Simulation summary

TM gives Ba2SrCaTe4 [P2/m] a directionally averaged hole effective mass (harmonic mean) of 0.389 m_e.